At the r²SCAN level, Ni substituting for Ir at the Σ5 (310)[001] symmetric tilt grain boundary in CsCl-type IrAl (substituting for Ir 2.1 Å from the boundary plane, one solute atom per 0.85 nm²) (remark: not checked against measurements) shows an energy of the segregated solute minus that of the solute on a substitutional site in bulk IrAl of 0.12 eV. According to RPBE, P substituting for Al at the coincidence interface of IrAl(110) with Ta-terminated WC-type TaN(0001) (one solute atom per 1.14 nm², matched at 9:16 surface cells, rotated by 5.9°, TaN strained by -0.4% and -4.2%) (remark: not checked against measurements; an idealized interface, with no sites tried inside the TaN) has a solute binding energy at the most stable site relative to a substitutional site in bulk IrAl, negative if bound of -1.81 eV.